Computed values

r²SCAN+D3(BJ) run on MgSi (P2_1/m) finished: enthalpy of formation = -0.03 eV per atom
DFT-LDA run on Pb3Sn3Se4S2 (P1) (remark: doubtful: the gap is so narrow that the bands may be inverted) finished: conduction-band effective mass = 0.23 m0
PET-OMAD-S+D3(BJ) (machine-learned potential) run on Zn6TeS4Se (Cm) finished: enthalpy of formation = -0.71 eV per atom
r²SCAN run on LaAgPt2Al2 (Cccm) finished: unit-cell parameter a = 5.797 Å, lattice constant b = 9.705 Å, lattice parameter c = 8.030 Å, calculated density = 10.16 g/cm3, nearest-neighbor distance averaged over all atoms = 2.691 Å
PBEsol+DMFT run on Zr3Ti3Al2Si (P-62m), same cell size and shape as Zr3Ti3Sn2Si finished: maximum long-time d-shell magnetic moment in the paramagnetic phase = 0.230 Bohr magnetons, largest unscreened (instantaneous) d-shell local moment = 1.646 Bohr magnetons, quasiparticle mass renormalization = 1.126
MS0 run on K2OsO2Br2Cl2 (Fmmm) finished: average volume per atom = 25.9 Å³/atom
HSE run on BeSe2 (C2/m) (remark: doubtful: it includes the strain energy of another functional's geometry) finished: enthalpy of formation = -0.23 eV per atom
GGA-PBEsol run on ZnCrO3 (R-3) finished: enthalpy of formation = -1.71 eV per atom
r²SCAN run on K2TaNbO6 (Imm2), -1% (010) biaxial strain (remark: without LO-TO splitting) finished: top zone-centre optical mode = 921 1/cm
r²SCAN run on SrCd2Ga2 (I4/mmm) finished: DOS within ~0.2 eV of EF = 0.350 states/eV per atom, Drude plasma energy ħω_p averaged over directions = 5.627 eV, intraband plasma energy for polarisation parallel to the basal plane = 5.076 eV, bare c-axis plasma frequency ωp,c = 6.593 eV, direction-averaged ρλ = 14.99 10⁻¹⁶ Ω m², basal-plane resistivity scaling figure of merit (ρ0λ) = 17.82 10⁻¹⁶ Ω m²
r²SCAN+rVV10 run on Ga3VO7 (R3m), +1% (11-20) biaxial strain finished: average volume per atom = 11.9 Å³/atom
SevenNet-l3i5 (machine-learned potential) run on NaAlSnS4 (I-4) finished: enthalpy of formation = -0.86 eV per atom
HSE06+BSE run on β-trisilicon tetranitride, +2% [0001] uniaxial strain, lateral dimensions fixed finished: index of refraction n at a wavelength of 589 nm accounting for electron-hole attraction = 2.100 [measured: unstrained Si3N4 (β, P63/m): refractive index 2.05 (at 589 nm, least principal value)]
r²SCAN run on In2AlGa3Sb6 (P1) finished: calculated density = 5.353 g/cm3, nearest-neighbor distance averaged over all atoms = 2.684 Å, unit-cell parameter a = 7.682 Å, lattice constant b = 7.686 Å, lattice parameter c = 7.692 Å, ⟨dNN⟩ (Sb site, 4-fold coordination) = 2.720 Å
DD-r²SCANH run on Li2PbGeS4 (I-42m), +2.4% uniaxial strain along [001] finished: calculated bandgap energy = 3.41 eV [measured: unstrained Li2PbGeS4 (tetragonal, I-42m): band gap 2.41 eV]
PET-OMat-S (machine-learned potential) run on Ca2MgPAs (Cmc2_1), +1.6% (010) biaxial strain finished: average volume per atom = 25.3 Å³/atom